First-principles data

compound; space group; case; functional; result; measured
Nb3Ge5; I4/mcm; -; DFT-r2SCAN; "ρ_calc 7.76 g/cm^3; signed distance to the hull of all other phases (positive above) 477 meV per atom; E_coh 4.72 eV/atom; DOS at the Fermi level 0.82 per eV per atom"; -
ZrSnS4; Imma, No. 74; -; r²SCAN+rVV10; "ρ_calc 4.00 g/cm^3; signed distance to the hull of all other phases (positive above) 71 meV per atom; E_coh 4.71 eV/atom"; -
CuRu2O6; Immm, No. 71; -; r²SCAN+U; "ρ_calc 6.11 g/cm^3; signed distance to the hull of all other phases (positive above) 22 meV per atom"; -
NaLaRu4As4; P4/mmm; -; DFT-r2SCAN; "ρ_calc 7.67 g/cm^3; signed distance to the hull of all other phases (positive above) 9 meV per atom; E_coh 4.81 eV/atom; DOS at the Fermi level 0.33 per eV per atom"; -
AgAuRu2Se5; Pca21; -; r²SCAN+rVV10; "ρ_calc 8.91 g/cm^3; signed distance to the hull of all other phases (positive above) 64 meV per atom; E_coh 4.10 eV/atom"; -
TaV2C2; C2/m, No. 12; -; DFT-r2SCAN; "ρ_calc 9.16 g/cm^3; signed distance to the hull of all other phases (positive above) 32 meV per atom; E_coh 7.13 eV/atom; DOS at the Fermi level 0.39 per eV per atom"; -
Fe2GaCrO6; Cm, No. 8; -; DFT-r2SCAN; "ρ_calc 5.09 g/cm^3; signed distance to the hull of all other phases (positive above) 32 meV per atom; E_coh 5.21 eV/atom"; -
BaZnO; P4/nmm, No. 129; -; DFT-r2SCAN; "ρ_calc 6.31 g/cm^3; signed distance to the hull of all other phases (positive above) 42 meV per atom; E_coh 3.94 eV/atom; DOS at the Fermi level 0.11 per eV per atom"; -
Ir5In; P2/m, No. 10; non-spin-polarized; DFT-r2SCAN; "ρ_calc 19.85 g/cm^3; E_coh 6.30 eV/atom; DOS at the Fermi level 0.875 per eV per atom"; -
Ac8Ru4O19; P-4, No. 81; -; DFT-r2SCAN; "ρ_calc 8.26 g/cm^3; signed distance to the hull of all other phases (positive above) 36 meV per atom; E_coh 6.23 eV/atom"; -
S4O12; P-421c; -; r²SCAN+D4; "ρ_calc 2.49 g/cm^3; signed distance to the hull of all other phases (positive above) -195 meV per atom"; S4O12 (γ, Pna21): density 2.29 g/cm³
Ca4Mg3H14; P-62m, No. 189; -; DFT-r2SCAN; "ρ_calc 1.79 g/cm^3; signed distance to the hull of all other phases (positive above) 1 meV per atom; E_coh 2.70 eV/atom"; -
CoNi2Zn2P2S2; Pmm2, No. 25; -; r²SCAN+rVV10; "ρ_calc 4.95 g/cm^3; signed distance to the hull of all other phases (positive above) 220 meV per atom; E_coh 4.00 eV/atom; DOS at the Fermi level 0.47 per eV per atom"; -
Sr4SiP4; P-43n, No. 218; -; LAK; "ρ_calc 3.41 g/cm^3; signed distance to the hull of all other phases (positive above) -63 meV per atom"; -
WC-type tantalum arsenide; -; -; r²SCAN+rVV10; "ρ_calc 12.36 g/cm^3; signed distance to the hull of all other phases (positive above) -65 meV per atom; E_coh 6.32 eV/atom; DOS at the Fermi level 0.14 per eV per atom"; -
Co2Al2Si3; P-1, No. 2; -; DFT-r2SCAN; "ρ_calc 4.26 g/cm^3; E_coh 4.69 eV/atom; DOS at the Fermi level 0.106 per eV per atom"; -
GeS3; P212121; -; DFT-r2SCAN; "ρ_calc 2.80 g/cm^3; E_coh 3.39 eV/atom"; GeS3 (amorphous): density 2.5 g/cm³
Ti2Pt3Ag; P4/mmm, No. 123; -; DFT-r2SCAN; "ρ_calc 13.79 g/cm^3; signed distance to the hull of all other phases (positive above) 109 meV per atom; E_coh 5.62 eV/atom; DOS at the Fermi level 0.62 per eV per atom"; -
HfTa2O7; C2/c; -; r²SCAN+rVV10; "ρ_calc 9.39 g/cm^3; signed distance to the hull of all other phases (positive above) 67 meV per atom; E_coh 7.62 eV/atom"; -
Ni2SnO5; Cc, No. 9; -; r²SCAN+U+rVV10; "ρ_calc 6.37 g/cm^3; signed distance to the hull of all other phases (positive above) 180 meV per atom; DOS at the Fermi level 0.09 per eV per atom"; -
AlSnAsO4; Pnnm, No. 58; non-spin-polarized; r²SCAN+rVV10; "ρ_calc 5.18 g/cm^3; E_coh 5.19 eV/atom"; -
CaBi2SiO6; P1; -; DFT-r2SCAN; "ρ_calc 6.72 g/cm^3; signed distance to the hull of all other phases (positive above) 22 meV per atom; E_coh 5.10 eV/atom"; -
TiMn2Rh; P4/nmm, No. 129; -; DFT-r2SCAN; "ρ_calc 7.31 g/cm^3; signed distance to the hull of all other phases (positive above) 83 meV per atom; E_coh 4.52 eV/atom; DOS at the Fermi level 0.56 per eV per atom"; -
Mg2Ta7V2Be32C26; P4/mmm; -; DFT-r2SCAN; "ρ_calc 6.01 g/cm^3; signed distance to the hull of all other phases (positive above) 30 meV per atom; E_coh 5.97 eV/atom; DOS at the Fermi level 0.10 per eV per atom"; -